First-principles data

At the r2SCAN level, interstitial Cl in zinc-blende ZnSe (space group F-43m) shows a closest chlorine–zinc distance, charge state +1 of 2.29 Å and a closest chlorine–zinc distance, charge state -1 of 2.41 Å.